{"formula": "magnesium gallium selenide", "sg": "P-42m", "xc": "DFT-PBEsol", "me* [m_0]": 0.15}
{"formula": "Tl2ZrBr6", "sg": "C2/m", "xc": "MVS", "me* [m_0]": 1.69}
{"formula": "Ba2TlIO6", "sg": "R-3", "xc": "MS-PBEl", "me* [m_0]": 0.64}
{"formula": "SnZrBr6", "sg": "R-3", "xc": "AM05", "me* [m_0]": 0.50}
{"formula": "InGa2AlP3Sb", "sg": "Cm", "xc": "DFT-r2SCAN", "me* [m_0]": 0.17}
{"formula": "AlInSiS", "sg": "Cc", "xc": "DFT (LDA)", "remark": "doubtful", "me* [m_0]": 0.12}
{"formula": "KTlPbI4", "sg": "Cm", "xc": "r2SCAN+rVV10", "me* [m_0]": 0.43}
{"formula": "CsZnAs", "sg": "P-6m2", "xc": "DFT-r2SCAN", "me* [m_0]": 0.09}
{"formula": "Mg2Zn3S2Te3", "sg": "R3m", "xc": "DFT (LDA)", "me* [m_0]": 0.17}
{"formula": "CdGe3I8", "sg": "R-3m", "xc": "TPSS", "me* [m_0]": 0.34}
{"formula": "Sn2SiC3", "sg": "Imm2", "xc": "DFT-PBEsol", "remark": "doubtful", "me* [m_0]": 0.30}
{"formula": "Zn2InGa3O8", "sg": "R-3m", "xc": "r2SCAN+D3(BJ)-ATM", "me* [m_0]": 0.25}